According to LAK on r2SCAN geometries, an O atom (neighbours Ga at 1.82 Å (which has 3 O), Ga at 1.95 Å (5 O), In at 2.12 Å (5 O); 2.63 Å from the defect) at an O vacancy holding two H (charge 0; as two H on metals; the missing O was bonded to 2 Ga and 1 Zn; nearest metals Zn at 1.8 Å, Ga at 2.0 Å, Ga at 2.2 Å, In at 3.6 Å and Zn at 3.7 Å) in a-InGaZnO4 (cooling rate 270 K/ps) (remark: such values missed their lab check; a learned potential made the glass; includes a lasting rearrangement of the glass) has an oxygen-17 quadrupolar coupling C_Q of 3.74 MHz and an asymmetry ηQ of the quadrupole coupling tensor of 0.61.